Computed values

When CaBa₄Te₅ in No. 139 is calculated with PBEsol, the elastic constant C13 is 9.64 GPa, the elastic constant C33 is 80.42 GPa, the elastic constant C44 is 11.65 GPa, the Poisson's ratio (Hill average) is 0.264, the longitudinal speed of sound in a polycrystal is 3.361 km/s and the transverse speed of sound in a polycrystal is 1.903 km/s.
We ran r²SCAN on tetragonal PdBi₂ and found that its elastic constant C13 is 39.80 GPa, its elastic constant C33 is 60.89 GPa, its elastic constant C44 is 9.33 GPa, its Poisson's ratio (Hill average) is 0.383, its longitudinal speed of sound in a polycrystal is 2.524 km/s and its transverse speed of sound in a polycrystal is 1.098 km/s.
We ran r²SCAN on hcp K in No. 194 and found that its elastic constant C13 is 1.53 GPa, its elastic constant C33 is 7.22 GPa, its elastic constant C44 is 0.96 GPa, its Poisson's ratio (Hill average) is 0.342, its longitudinal speed of sound in a polycrystal is 2.464 km/s and its transverse speed of sound in a polycrystal is 1.206 km/s. In experiments on K (Im-3m), the longitudinal speed of sound is 2.47 km/s (293 K) and the transverse speed of sound is 1230 m/s (at 12 MHz). In experiments on K (bcc, Im-3m), the Poisson's ratio is 0.35.
We ran PBEsol on CaScSe2 in R-3m and found that its elastic constant C13 is 48.49 GPa, its elastic constant C33 is 113.6 GPa, its elastic constant C44 is 59.98 GPa, its Drude plasma energy (mean over directions) is 4.135 eV, its Drude plasma energy (in the basal plane) is 4.456 eV and its Drude plasma energy (along c) is 3.402 eV.
We ran r²SCAN on Al₅P₃Sb₂ in No. 119 and found that its elastic constant C13 is 54.19 GPa, its elastic constant C33 is 111.4 GPa, its elastic constant C44 is 52.99 GPa, its Poisson's ratio (Hill average) is 0.260, its Vickers hardness (empirical estimate) is 6.399 GPa and its longitudinal speed of sound in a polycrystal is 6.297 km/s.
We ran PBEsol on CuNiRu₂ in No. 166 and found that its elastic constant C13 is 145.5 GPa, its elastic constant C33 is 448.3 GPa, its elastic constant C44 is 107.3 GPa, its Poisson's ratio (Hill average) is 0.311, its longitudinal speed of sound in a polycrystal is 6.156 km/s and its transverse speed of sound in a polycrystal is 3.222 km/s.
We ran PBEsol on Co₃ZnGe₂ in No. 191 and found that its elastic constant C13 is 102.0 GPa, its elastic constant C33 is 322.7 GPa, its elastic constant C44 is 87.40 GPa, its largest spin moment on one atom is 0.361 μB, its Poisson's ratio (Hill average) is 0.292 and its longitudinal speed of sound in a polycrystal is 5.879 km/s.
We ran PBEsol on K2PBr5 in I4mm and found that its elastic constant C13 is 9.45 GPa, its elastic constant C33 is 18.84 GPa, its elastic constant C44 is 8.41 GPa, its Poisson's ratio (Hill average) is 0.266, its longitudinal speed of sound in a polycrystal is 2.618 km/s and its transverse speed of sound in a polycrystal is 1.478 km/s.
We ran PBEsol on LiZnPSe4 in I-4 and found that its elastic constant C13 is 22.70 GPa, its elastic constant C33 is 35.08 GPa, its elastic constant C44 is 16.99 GPa, its Poisson's ratio (Hill average) is 0.305, its longitudinal speed of sound in a polycrystal is 3.182 km/s and its transverse speed of sound in a polycrystal is 1.684 km/s.
We ran LDA on GaIn₂Zr in No. 139 and found that its elastic constant C13 is 50.63 GPa, its elastic constant C33 is 181.5 GPa, its elastic constant C44 is 67.93 GPa, its Poisson's ratio (Hill average) is 0.233, its longitudinal speed of sound in a polycrystal is 4.816 km/s and its transverse speed of sound in a polycrystal is 2.842 km/s.
When Ca₃BAsO₃ in No. 194 is calculated with PBEsol, the elastic constant C13 is 30.48 GPa, the elastic constant C33 is 101.7 GPa, the elastic constant C44 is 35.62 GPa, the Poisson's ratio (Hill average) is 0.225, the longitudinal speed of sound in a polycrystal is 6.392 km/s and the transverse speed of sound in a polycrystal is 3.808 km/s.
We ran HSE06 on AuCu2Zn in P4/mmm and found that its elastic constant C13 is 111.6 GPa, its elastic constant C33 is 155.6 GPa, its elastic constant C44 is 65.08 GPa, its Poisson's ratio (Hill average) is 0.348, its longitudinal speed of sound in a polycrystal is 3.990 km/s and its transverse speed of sound in a polycrystal is 1.925 km/s.
When AgScSe₂ in No. 156 is calculated with PBEsol, the elastic constant C13 is 57.15 GPa, the elastic constant C33 is 106.9 GPa, the elastic constant C44 is 11.24 GPa, the Poisson's ratio (Hill average) is 0.385, the longitudinal speed of sound in a polycrystal is 4.013 km/s and the transverse speed of sound in a polycrystal is 1.737 km/s.
We ran PBEsol on Rb4MgP2 in R-3m and found that its elastic constant C13 is 7.18 GPa, its elastic constant C33 is 34.42 GPa, its elastic constant C44 is 4.64 GPa, its Poisson's ratio (Hill average) is 0.303, its longitudinal speed of sound in a polycrystal is 3.057 km/s and its transverse speed of sound in a polycrystal is 1.626 km/s.
We ran PBEsol on BeCd2ZnS4 in R3m and found that its elastic constant C13 is 49.09 GPa, its elastic constant C33 is 145.9 GPa, its elastic constant C44 is 20.20 GPa, its Poisson's ratio (Hill average) is 0.345, its longitudinal speed of sound in a polycrystal is 4.834 km/s and its transverse speed of sound in a polycrystal is 2.349 km/s.
We ran PBEsol on MgLiKS₂ in No. 119 and found that its elastic constant C13 is 11.92 GPa, its elastic constant C33 is 45.96 GPa, its elastic constant C44 is 3.46 GPa and its Poisson's ratio (Hill average) is 0.316.
When MgCa₂Se₃ in No. 164 is calculated with vdW-DF3-opt2, the elastic constant C13 is 34.36 GPa, the elastic constant C33 is 97.92 GPa, the elastic constant C44 is 40.05 GPa, the Poisson's ratio (Hill average) is 0.236, the longitudinal speed of sound in a polycrystal is 5.082 km/s and the transverse speed of sound in a polycrystal is 2.987 km/s.
When SbRuF₆ in No. 148 is calculated with PBEsol, the elastic constant C13 is 18.46 GPa, the elastic constant C33 is 50.48 GPa, the elastic constant C44 is 33.79 GPa, the largest spin moment on one atom is 0.677 μB, the Poisson's ratio (Hill average) is 0.118 and the longitudinal speed of sound in a polycrystal is 2.845 km/s.
We ran r²SCAN on Al₅GaN₅P in No. 146 and found that its elastic constant C13 is 84.78 GPa, its elastic constant C33 is 329.1 GPa, its elastic constant C44 is 89.13 GPa, its Poisson's ratio (Hill average) is 0.254, its Vickers hardness (empirical estimate) is 15.45 GPa and its longitudinal speed of sound in a polycrystal is 9.359 km/s.
We ran HSE12s on AuLaGe₂ in No. 166 and found that its elastic constant C13 is 64.91 GPa, its elastic constant C33 is 107.0 GPa, its elastic constant C44 is 32.56 GPa, its Poisson's ratio (Hill average) is 0.351, its longitudinal speed of sound in a polycrystal is 3.733 km/s and its transverse speed of sound in a polycrystal is 1.790 km/s.
We ran PBEsol on Ca₂SrN₂ in No. 164 and found that its elastic constant C13 is 52.70 GPa, its elastic constant C33 is 74.39 GPa, its elastic constant C44 is 49.40 GPa, its Poisson's ratio (Hill average) is 0.308, its longitudinal speed of sound in a polycrystal is 5.521 km/s and its transverse speed of sound in a polycrystal is 2.906 km/s.
We ran HSE06 on SnCu₂Ag in No. 99 and found that its elastic constant C13 is 69.90 GPa, its elastic constant C33 is 102.3 GPa, its elastic constant C44 is 21.52 GPa, its Poisson's ratio (Hill average) is 0.374, its longitudinal speed of sound in a polycrystal is 3.619 km/s and its transverse speed of sound in a polycrystal is 1.622 km/s.
When TiSr₂O₃F₂ in No. 129 is calculated with PBEsol, the elastic constant C13 is 74.14 GPa, the elastic constant C33 is 111.7 GPa, the elastic constant C44 is 36.34 GPa, the Poisson's ratio (Hill average) is 0.312, the longitudinal speed of sound in a polycrystal is 5.734 km/s and the transverse speed of sound in a polycrystal is 2.995 km/s.
We ran r²SCAN on CoAl2 in I4/mmm and found that its elastic constant C13 is 122.1 GPa, its elastic constant C33 is 222.9 GPa, its elastic constant C44 is 159.1 GPa and its Poisson's ratio (Hill average) is 0.298.
When CaFe2Al3 in P4/mmm is calculated with HSE06, the elastic constant C13 is 42.41 GPa, the elastic constant C33 is 133.3 GPa, the elastic constant C44 is 48.44 GPa, the largest spin moment on one atom is 2.771 μB, the Poisson's ratio (Hill average) is 0.240 and the longitudinal speed of sound in a polycrystal is 5.971 km/s.
When PbPtF₆ in No. 148 is calculated with PBEsol, the elastic constant C13 is 11.50 GPa, the elastic constant C33 is 33.10 GPa, the elastic constant C44 is 19.76 GPa, the longitudinal speed of sound in a polycrystal is 1.902 km/s, the transverse speed of sound in a polycrystal is 1.176 km/s and the elastic Debye temperature is 152.2 K.
We ran PBEsol on Zn₂MgP₂ in No. 164 and found that its elastic constant C13 is 36.39 GPa, its elastic constant C33 is 141.8 GPa, its elastic constant C44 is 31.25 GPa, its Poisson's ratio (Hill average) is 0.271, its longitudinal speed of sound in a polycrystal is 5.676 km/s and its transverse speed of sound in a polycrystal is 3.181 km/s.
When Al₃Lu₄N₇ in No. 160 is calculated with r²SCAN, the elastic constant C13 is 88.90 GPa, the elastic constant C33 is 473.1 GPa, the elastic constant C44 is 136.4 GPa, the Poisson's ratio (Hill average) is 0.246, the longitudinal speed of sound in a polycrystal is 6.384 km/s and the transverse speed of sound in a polycrystal is 3.705 km/s.
When VGe₂ in No. 139 is calculated with PBEsol, the elastic constant C13 is 78.56 GPa, the elastic constant C33 is 292.6 GPa, the elastic constant C44 is 151.6 GPa, the Poisson's ratio (Hill average) is 0.193, the longitudinal speed of sound in a polycrystal is 6.270 km/s and the transverse speed of sound in a polycrystal is 3.867 km/s.
We ran PBEsol on ZnCd₂Mg₃Se₆ in No. 115 and found that its elastic constant C13 is 44.78 GPa, its elastic constant C33 is 64.09 GPa, its elastic constant C44 is 22.85 GPa, its Poisson's ratio (Hill average) is 0.355, its longitudinal speed of sound in a polycrystal is 4.063 km/s and its transverse speed of sound in a polycrystal is 1.924 km/s.
When Al₂GaP₂As in No. 119 is calculated with PBEsol, the elastic constant C13 is 59.81 GPa, the elastic constant C33 is 123.2 GPa, the elastic constant C44 is 58.12 GPa, the Poisson's ratio (Hill average) is 0.263, the Vickers hardness (empirical estimate) is 6.876 GPa and the longitudinal speed of sound in a polycrystal is 6.437 km/s.
We ran LDA on InCdPSe in No. 160 and found that its elastic constant C13 is 42.64 GPa, its elastic constant C33 is 113.7 GPa, its elastic constant C44 is 20.71 GPa, its Poisson's ratio (Hill average) is 0.333, its longitudinal speed of sound in a polycrystal is 4.241 km/s and its transverse speed of sound in a polycrystal is 2.124 km/s.